Simulation summary

HSE06 on r2SCAN geometries run on low-density a-InGaZnO4 model with ρ = 4.75 g·cm⁻³, In atom (neighbours O at 2.12, 2.13, 2.18 and 2.32 Å; nearest metal Ga at 2.97 Å; 1.69 Å from the defect) with the most spin in its sphere at an O vacancy holding one H (charge 0; as H on metal; the missing O was bonded to 1 In, 1 Ga and 1 Zn; nearest metals In at 1.7 Å, Zn at 2.2 Å, Zn at 3.2 Å, In at 3.4 Å and Ga at 3.4 Å) (remark: not checked against measurements; a learned potential made the glass; this method's Ga and In couplings were 30 to 70% too small in two measured radicals; the isotropic part lacks core polarization; this form is never the stable one in HSE06) finished: isotropic ¹¹⁵In hyperfine coupling = 5818 MHz, principal ¹¹⁵In hyperfine value (smallest in size) = 5716 MHz, principal ¹¹⁵In hyperfine value (middle in size) = 5719 MHz, principal ¹¹⁵In hyperfine value (largest in size) = 6020 MHz